GaIn3Al4 (space group P4/mmm, tetragonal); HSE03; computed band gap: 0.00 eV
W2ReV3P6 (space group P-31m, trigonal); SevenNet-l3i5 (machine-learned potential); volume: 13.7 A^3/atom
FeCo2Si (space group Fm-3m, cubic); rSCAN; total magnetic moment per atom: 1.49 μB per atom; vs expt.: saturation moment per atom = 1.49 μB (at 4.2 or 5 K)
MgRbSbCl6 (space group P312, trigonal); HSE06 hybrid DFT; electron effective mass: 1.27 m₀
InHSe (space group P-1, triclinic); r2SCAN+D3(BJ)+SOC (remark: doubtful: it includes the strain energy of another functional's geometry); formation enthalpy: -0.43 eV/atom
KCs3Se2 (space group P-4m2, tetragonal); r2SCAN meta-GGA; lowest q = 0 optical phonon frequency ν_opt (minus sign if imaginary): 38.85 cm⁻¹; isotropic average of the lattice thermal conductivity tensor at 300 K: 0.532 W/mK; lattice thermal conductivity perpendicular to the c axis at 300 K: 0.553 W/mK; c-axis phonon thermal conductivity κph at T = 300 K: 0.489 W/mK; average lattice thermal conductivity of the isotopically pure crystal at 300 K: 0.532 W/mK
AlGa3As2Sb2 (space group Pmm2, orthorhombic); optPBE-vdW; volume: 27.2 A^3/atom
Ga2Au2La (space group I4/mmm, tetragonal); DFT (PBEsol); formation enthalpy: -0.69 eV/atom